DFT results

Within r2SCAN, KAgGa₂O₄(010) surface [Pc] is found to have an IP of 4.47 eV.

Within r2SCAN, the (011) surface of BaAu2SnSe4 [C2221] is found to have an IP of 5.74 eV.

Within r2SCAN, La₂AlRhO₆(121) surface [P2₁/m] is found to have an IP of 5.07 eV.

Within r2SCAN, PbFCl-type lanthanum sulfofluoride(001) surface is found to have an IP of 6.56 eV.

Within r2SCAN, triclinic bismuth orthoniobate(001) surface is found to have an IP of 7.06 eV.

Within r2SCAN, Ni₁₁Fe₂O₁₄(-114) surface [P-1] is found to have an IP of 4.75 eV.

Within r2SCAN, CaLaAlTiO₆(010) surface [Pc] is found to have an IP of 6.25 eV.

HgScO₂(201) surface [C2/m] was studied in r2SCAN, where its IP equals 6.29 eV.

Within r2SCAN+rVV10, the (121) surface of LaInSeS2 [Pnma] is found to have an IP of 6.00 eV.

The (010) surface of Ca7Ta16TeO48 [Cm] was studied in r2SCAN, where its IP equals 5.02 eV.

Within r2SCAN, CuCoO₂ delafossite(01-12) surface (treated as non-magnetic) is found to have an IP of 4.86 eV.

Within r2SCAN, AgHgVO₄(110) surface [Imma] is found to have an IP of 6.29 eV.